monoclinic hafnia, tin substitutional on hafnium next to a carbon substitutional on oxygen (Sn_Hf–C_O), charge +1, spin 1/2, on the O site with 3 Hf at a mean 2.08 Å, about C1 symmetry, nucleus: Hf with 6 O at 2.04 to 2.17 Å and 1 C at 2.33 Å, 2.33 Å from the atom with the most spin by PBEsol on HSE06 geometries (remark: this charge is never the stable one; the isotropic part lacks core polarization) → A_iso(¹⁷⁷Hf) 5.17 MHz, dipolar ¹⁷⁷Hf hyperfine coupling constant T (A∥ = a_iso + 2T) 9.94 MHz
RhAl (rhodium aluminide) in Pm-3m, vacancy-mediated migration of osmium, substitutional on the Rh site, paired with V_Rh by PBEsol on r2SCAN geometries (remark: the same calculation in r2SCAN missed its lab check) → activation energy of diffusion at a fixed vacancy concentration 4.66 eV
protonolysis reaction RhCl3F3(g) + HCl(g) → RhCl4F2(g) + HF(g) by ωB97M-V//ωB97X-D3(BJ) (remark: this method missed its lab check on transition metals' reaction enthalpies; a ground state's spin is unsure; a species has a lower, rearranged form) → enthalpy of reaction at 298 K -78.9 kJ mol⁻¹, ΔG of reaction at 100 °C and 1 bar -73.8 kJ mol⁻¹, ΔG of reaction at 200 °C and 1 bar -72.4 kJ mol⁻¹, ΔG of reaction at 300 °C and 1 bar -70.9 kJ mol⁻¹, ΔG of reaction at 400 °C and 1 bar -69.5 kJ mol⁻¹
ordered Ga0.5Al0.5Sb in P-4m2, manganese interstitial defect (Mn_i), ordered alloy by r2SCAN+rVV10 → d_min(Mn–Ga), q = +2 2.77 Å, d_min(Mn–Ga), q = +1 2.59 Å, d_min(Mn–Ga), q = 0 2.55 Å
parallel bilayer of CdI2-type ZnCl2 on HfS2 sliding from AbC AbC to AbC BcA stacking, stacking sequence read from the bottom up, capital letters denote anions, lattice-matched by strain by rev-vdW-DF2 (remark: not checked against measurements; this method probably binds layers somewhat too strongly) → AbC AbC stacking interlayer binding energy 15.47 meV/Å², ΔE_slide out of AbC AbC stacking 16.45 meV per unit cell, area-normalised sliding barrier from the AbC AbC stacking 1.473 meV/Å², sliding barrier out of AbC BcA stacking 6.45 meV per unit cell
α-aluminum oxide in R-3c, hydrogen interstitial defect next to a gallium substitutional on aluminum (H_i–Ga_Al), M_tot = 0 μ_B at q = -1, M_tot = 1 μ_B at q = -2 by DD-r2SCAN → offset ΔQ of the potential energy curve minima for charge states -1 and -2 2.47 amu^½ Å, largest shift in atomic position between the relaxed -1 and -2 charge states 0.19 Å
α-cristobalite SiO2(101) surface with 4.9 F atoms per nm², surface Si atom (bonded to 3 O, and to N of the adsorbate; 1.8 Å below the adsorbate-free surface's top heavy atom) beside reacted Zr(NMe2)4 (split into C6H18FN3Zr (with F from the slab, on O and Si) and C2H6N (on Si)), surface coverage 0.61 nm⁻² by r2SCAN+rVV10 (remark: other products may be lower) → d_min(Si–O) 1.61 Å, longest Si–O bond length 1.62 Å, length of the Si-N bond to the adsorbed species 1.71 Å
single Al adatom at an Ta-substituted B-type step of Al(111), with every second edge atom replaced by Ta by RPBE (remark: the same calculation in r2SCAN+rVV10 missed its lab check on barriers; the added element's arrangement is assumed) → energy barrier for adatom hops across the upper terrace 0.009 eV, diffusion barrier for hopping along the lower step edge 0.469 eV, step-edge crossing barrier for a downward hop, referenced to the adatom at the upper edge 0.185 eV, EES (hopping), descent saddle relative to terrace saddle -0.094 eV, exchange barrier for interlayer transport down the step, measured from the upper-edge site 0.124 eV, ES barrier for descent by exchange, E_saddle(step) − E_saddle(terrace) -0.155 eV
gaseous Al(PH3), name: (phosphine)aluminium by binary-encounter-Bethe (BEB) theory on Hartree-Fock orbitals with an ωB97M-V threshold (remark: this method missed its lab check) → peak electron-impact TICS 10.5 Å²
zinc-blende GaAs in F-43m, Pd on Ga's site, charge -1, spin 1, about C3v symmetry, nucleus: As with 4 Ga at 2.44 to 2.45 Å, 6.25 Å from the atom with the most spin, mean of 3 alike by HSE06 hybrid DFT (remark: the ground state is unsure; sensitive to the k-mesh; the isotropic part lacks core polarization; in a test radical the isotropic part was over 25% off the all-electron value) → smallest-magnitude principal value of the ⁷⁵As hyperfine tensor 7.13 MHz, arsenic-75 hyperfine tensor eigenvalue with the middle absolute value 7.36 MHz, largest-magnitude principal value of the ⁷⁵As hyperfine tensor 14.5 MHz
amorphous In-Zn-O with In:Zn = 2:1, O atom (bonded to 3 In and 1 Zn; 2.84 Å from the defect) at two interstitial H from a split H2 (charge 0; as one H on metal and a hydroxyl; the metals nearest to either H are Zn at 1.6 Å, Zn at 1.7 Å, In at 2.6 Å, Zn at 2.6 Å and In at 2.6 Å) by HSE06 on r2SCAN geometries (remark: such values missed their lab check; a learned potential made the glass) → C_Q(¹⁷O) -3.34 MHz
rutile germania, sulfur–vacancy pair moving on the oxygen sublattice, path: the lowest for long-range travel within one plane, charge +2 by DFT (PBEsol) (remark: a rival form or path lies close; not checked against measurements) → pressure derivative of the migration barrier, dE_m/dP 2.7 Å^3, strain derivative of the migration barrier for biaxial strain in the (001) plane (tensile positive) -36 meV/%, smallest signed change in migration barrier per unit tensile strain over all orientations, uniaxial stress along [100] -33 meV/%, maximum strain derivative of the migration barrier over orientations, uniaxial stress along [100] (tensile strain positive) 15 meV/%
substitutional fluorine impurity (F_O) in amorphous In-Ga-Zn-O of composition In:Ga:Zn = 1:3:2, O site with d(O–Ga) = 1.89 Å and d(O–Zn) = 1.99, 1.99, 2.00 Å in the defect-free cell by DD-PBE0 (remark: a learned potential made the glass; not checked against measurements; one site in one model) → Fermi level, counted upwards from the conduction band minimum, at which the ion takes two electrons and parts into a neutral O vacancy and a distant ion (charge +1) 0.16 eV
amorphous In-Zn oxide (In:Zn = 5:1), O atom (bonded to 3 In and 1 Zn; 3.36 Å from the defect) at an O vacancy (charge +2; the missing O was bonded to 3 In; nearest metals In at 1.9 Å, In at 2.0 Å, In at 2.2 Å, In at 3.7 Å and In at 3.9 Å) by r2SCAN meta-GGA (remark: such values missed their lab check; a learned potential made the glass) → C_Q(¹⁷O) -2.51 MHz, η (EFG) 0.78
outward diffusion of B at the Al/Ru-terminated RuAl(110) surface, 1.3 B atoms/nm², from its most stable site up to 2.15 Å deep to that on the surface by r2SCAN+rVV10 on rescaled rev-vdW-DF2 geometries (remark: not checked against measurements; the slab may have a lower magnetic state) → Ea (overall, without ZPE) 0.30 eV
amorphous In-Ga-O with In:Ga = 2:1, In atom (bonded to 5 O; to 6 O without the defect; 2.54 Å from the defect) at an O vacancy holding one H (charge +1; as H on metal; the missing O was bonded to 4 In; nearest metals In at 2.1 Å, In at 2.1 Å, In at 2.4 Å, In at 2.5 Å and Ga at 3.4 Å) by r2SCAN meta-GGA (remark: not checked against measurements; a learned potential made the glass; without the cell's charged background, about 0.2 eV higher per unit of positive charge; with the core hole its sign may differ) → In 1s XPS binding energy shift (initial-state approximation) referenced to the mean of all In sites in the defect-free film 0.13 eV, defect-induced initial-state shift in the In 1s binding energy of the same atom 0.20 eV
normal Si-O bond close to the Si(001)/HfSiO4 interface, 0.1 Å into the Si from interface 1, the upper (001) face of Si against HfSiO4, total charge 0, reaction: Si-O + H2 → Si-H + H-O by HSE06 hybrid DFT (remark: one path at one site in one model; not checked against measurements) → relative energy of the initial state (zero: separated neutral site and H2 gas molecule) 0.27 eV, relative energy of the transition state (zero: separated neutral site and H2 gas molecule) 2.34 eV, EFS relative to neutral site + H2(g) 1.25 eV
hydrogen-passivated Si(100)-2×1 surface with one H bonded to each dimer Si atom, reaction Si-H* + SiH2(NMe2)2 → Si-SiH2(NMe2)* + HNMe2 (ligand exchange on a hydrogen-ended surface), in-plane supercell area of 1.18 nm² by transition-state theory on HSE06-D3(BJ)//r2SCAN+rVV10 with a ωB97M-V cluster correction (remark: not checked against measurements; a higher saddle may lie on the way) → decadic logarithm of the unimolecular rate constant (s⁻¹) for reaction of the adsorbed complex at 100 °C -4.4, decadic logarithm of the unimolecular rate constant (s⁻¹) for reaction of the adsorbed complex at 200 °C -0.9, decadic logarithm of the unimolecular rate constant (s⁻¹) for reaction of the adsorbed complex at 300 °C 1.4, decadic logarithm of the unimolecular rate constant (s⁻¹) for reaction of the adsorbed complex at 400 °C 3.0
interstitial O near the interface of SiO2 on the polar faces of 4H-SiC (model 3), 1.0 Å into the amorphous SiO2 from interface 1, the Si face, (0001), of 4H-SiC against SiO2, bonded to 2 Si at charge 0, bonded to 2 Si at charge -2 by HSE06 hybrid DFT (remark: one site in one model; one charge is only metastable; the defect moves or rebonds away from this site; this method missed its lab check; includes rebonding) → total mass-weighted displacement, 0/-2 6.7 amu^½ Å
amorphous In-Ga-Zn-O (In:Ga:Zn = 10:1:1), In atom (bonded to 5 O at 2.03 to 2.22 Å), no defects, quench #6 by r2SCAN meta-GGA (remark: such values missed their lab check, which had only other elements; a learned potential made the glass) → indium-115 quadrupolar coupling C_Q 199 MHz, η (EFG) 0.65
InSb (space group F-43m) doped with 4.5×10²⁰ cm⁻³ Sc occupying 3.12% of the In sublattice, periodic dopant array, charge state q = 0, cell fixed to the undoped r2SCAN+rVV10 lattice, no SOC by HSE06 on r2SCAN geometries (remark: not checked against measurements) → conduction band velocity normalized to the undoped band's at the level one electron per dopant would reach (corrected for the dopant array's band folding) 0.92, fraction of spectral weight remaining in the unfolded conduction band at the one-electron-per-dopant filling level 90 %, scandium admixture in the conduction band at the level reached if each dopant gave one electron 4.6 %, fraction of the conduction band on the replaced host atom prior to doping, at the filling level for one electron per dopant 1.7 %
wurtzite Al0.67Sc0.33N(0001) sandwiched between short-circuited Ru(0001) electrodes, 8 cation planes thick, ordered alloy with zigzag chains of the rarer cation, hcp Ru strained to fit the film, abrupt single-domain model, with 1 N added for each outermost cation at its top interface, polarized away from the top interface, at the interface that the polarization points away from by r2SCAN+rVV10 (remark: not checked against measurements) → areal density of N-N bonds 4.8 per nm², shortest length of N-N bonds 1.24 Å, mean length of N-N bonds 1.34 Å
CHCHCO* → C2H2* + CO* on Ir(100) by harmonic transition-state theory on rev-vdW-DF2 (remark: this method missed its lab check on barriers) → log10(kf/s⁻¹) at 200 °C 12.3, log10(kf/s⁻¹) at 300 °C 12.4, log10(kf/s⁻¹) at 400 °C 12.5, 300 °C reverse rate constant per site at unit coverages, log10(k/s⁻¹) -1.4
gaseous In(allyl)Me, name: (allyl)(methyl)indium by binary-encounter-Bethe (BEB) theory on G0W0 levels//ωB97X-D3(BJ) (remark: this method missed its lab check) → peak electron-impact TICS 16.8 Å²